DFT results

With r2SCAN+rVV10, we obtain for rhombohedral RhS2Br12 (space group R-3m, no. 166) an unscreened plasma frequency of 1.14 eV, a root mean square (RMS) electron velocity on the Fermi surface of 1.85 ×10⁵ m/s, a product of electrical resistivity ρ and carrier mean free path λ of 81.7 ×10⁻¹⁶ Ω m², a min. plasma freq. of 1.06 eV, a largest principal plasma frequency of 1.18 eV and a ρλ along the most favorable axis of 78.8 ×10⁻¹⁶ Ω m². With r2SCAN, we obtain for tetragonal Hf4CoSi (space group I422, no. 97) an average volume of hafnium atoms by Bader partitioning of 17.6 Å^3, an average volume of cobalt atoms by Bader partitioning of 18.1 Å^3 and an average volume of silicon atoms by Bader partitioning of 21.0 Å^3. Calculations on monoclinic Sc8As3Se4 (space group C2/m, no. 12) with r2SCAN yield a Se 4p orbital occupancy per atom of 4.7 and an occupied Se 4p band center relative to the Fermi level of -5.10 eV. Calculations on Ag3Al4 (space group C2/m) with r2SCAN (remark: metallic, and in good metals electrons carry most of the heat) yield a B/G of 2.89, a longitudinal speed of sound of 4.83 km s⁻¹, a S-wave velocity VS of 2.35 km s⁻¹, a Debye-averaged speed of sound of 2.64 km s⁻¹, a Debye temperature θD of 310 K and a glass limit of κ_lat of 0.82 W/m·K. Calculations on monoclinic Mo2Pt (space group C2/m, no. 12) with r2SCAN yield a theoretical band gap Eg of 0.0 eV. Calculations on Ca2Zn2Sn (space group Cmmm) with r2SCAN yield a cell volume per atom of 24 Å³ per atom. With r2SCAN, we obtain for tetragonal MgPtAu2 (space group I-4m2, no. 119) a principal EFG component Vzz at the Mg site of -0.53 ×10²¹ V/m², an asymmetry parameter of the electric field gradient at Mg of 0.00, a size of the Mg NMR quadrupolar coupling CQ of 2.57 MHz and a max. NQR freq. (Mg) of 0.772 MHz. With r2SCAN, we obtain for tetragonal TiGaSb (space group P4/nmm, no. 129) an average imaginary part of the interband relative permittivity (800–2500 nm) of 29. Calculations on monoclinic Zr4Nb2C3As3 (space group C2/c, no. 15) with r2SCAN yield an average Bader charge of Zr of 1.79 e, an average Bader charge of Nb of 1.50 e, an average Bader charge of C of -2.05 e and an average Bader charge of As of -1.34 e. With r2SCAN, we obtain for rhombohedral AgScSeS (space group R3m, no. 160) an energy spacing of the two uppermost valence bands of 0.00 eV. With r2SCAN, we obtain for orthorhombic Ba2PdPtSn4 (space group Amm2, no. 38) a density of states at the Fermi level with spin-orbit coupling of 0.36 per eV per atom. With r2SCAN, we obtain for monoclinic HfZrO (space group P2_1/c, no. 14) a partial DOS of Hf 5d states at EF per eV and Hf atom of 0.34, a partial DOS of Zr 4d states at EF per eV and Zr atom of 0.40 and a partial DOS of O 2p states at EF per eV and O atom of 0.023. Calculations on In2Sn3F8 (space group C2/c) with r2SCAN+rVV10 shifted to the HSE06 gap yield a zero-frequency electronic refractive index of 1.86, an optical permittivity ε_opt of 3.45, a RI at 589 nm of 1.95, a Δn (long-wavelength limit) of 0.140, an optical birefringence at 589 nm of 0.196 and an Abbe no. of 12. Calculations on monoclinic Ba4Pt2Zn (space group Cm, no. 8) with r2SCAN yield a resistivity–mean free path product along the worst axis of 46.9 ×10⁻¹⁶ Ω m². Calculations on tetragonal La2Cu3ZnAl4 (space group P-4m2, no. 115) with r2SCAN yield a theoretical band gap Eg of 0.0 eV. With r2SCAN, we obtain for CuAl2-type AgIn2 an average Bader charge of Ag of -0.42 e and an average Bader charge of In of 0.21 e.